Calculated properties

formula, space group, system, method, remark, result
trigonal Cu5MgS5Se, "P3m1, no. 156", -0.75% biaxial strain in the (0001) plane, r2SCAN meta-GGA, -, out-of-plane strain ε⊥ for the (0001) orientation 0.797 %
monoclinic SSeTl4, "C2/m, no. 12", -, rVV10, -, N(E) within ~0.2 eV of EF 0.063 states/eV per atom; isotropic shear modulus μ (Hill approximation) 9.74 GPa; VRH Young's modulus 25.59 GPa; νH 0.314; longitudinal wave velocity of the polycrystalline aggregate 2.124 km/s; polycrystalline transverse sound velocity 1.106 km/s
Pd6IrPt, P4/mmm, -, SevenNet-l3i5 (machine-learned potential), without LO-TO splitting, ω_max(Γ) 194 cm⁻¹
ZnO2, Pa-3, "+3% uniaxial strain along [110], other dimensions held", r2SCAN meta-GGA, -, mean nearest-neighbour distance 1.700 Å; minimum first-shell distance around Zn 2.099 Å; maximum distance from Zn to its first-shell neighbors 2.140 Å
tetragonal CaCoGe2Ni, "I-4m2, no. 119", -1% biaxial strain in the (001) plane, DFT (PBEsol), -, out-of-plane strain ε⊥ for the (001) orientation 1.030 %
tetragonal AlCuZr4, "P4/mmm, no. 123", -, PET-OMat-S (machine-learned potential), -, c44 64.63 GPa; νH 0.331; longitudinal wave velocity of the polycrystalline aggregate 4.804 km/s; polycrystalline transverse sound velocity 2.414 km/s; Debye temperature from elastic constants 295.9 K
tetragonal Co4NiPt4, "I4/mmm, no. 139", -, DFT (PBEsol), -, magnetic moment 0.99 μ_B/atom
cubic Pb4Po3Te, "Pm-3m, no. 221", -, r2SCAN meta-GGA, -, νH 0.248; longitudinal wave velocity of the polycrystalline aggregate 2.846 km/s; polycrystalline transverse sound velocity 1.648 km/s; Debye temperature from elastic constants 164.1 K
cubic Co6TaTi, "Fm-3m, no. 225", -, r2SCAN meta-GGA, -, ΔEf -0.08 eV/atom
trigonal Fe7Ni2, "P-3m1, no. 164", -, SOGGA11, -, calculated band-gap energy 0.00 eV
Y2ScAlN4, I-4m2, -, r2SCAN meta-GGA, -, a 4.710 Å; c-axis lattice parameter 9.014 Å; density 5.078 g/cm3; mean nearest-neighbour distance 2.169 Å
orthorhombic FePd3Pt5, "Imm2, no. 44", spins ferromagnetic, HSE06 hybrid DFT, -, ΔEf -0.27 eV/atom
trigonal CdO8Sc4Sr, "P-31m, no. 162", -, r2SCAN meta-GGA, -, ΔEf -2.97 eV/atom
HgSnS, P3m1, -, TASK, -, electron effective mass 0.26 mₑ
WNiP, P-62m, -2.4% uniaxial strain along [0001], HSE06 hybrid DFT, -, mean atomic volume 12.0 A^3/atom
orthorhombic AgAuCuSn, "Pmmm, no. 47", -, PET-OMat-S (machine-learned potential), without LO-TO splitting, ω_max(Γ) 148 cm⁻¹